Calculated properties

HISS predicts that the (110) HfTiCu surface [P4/nmm] (slab thickness = 10.8 Å) (remark: doubtful: it includes the strain energy of another functional's geometry) has a surface energy per unit area of 2.20 J/m². r²SCAN+rVV10 gives the (100) HfCoGe2 surface [P4/nmm] (slab thickness = 11.3 Å) a surface energy per unit area of 2.06 J/m².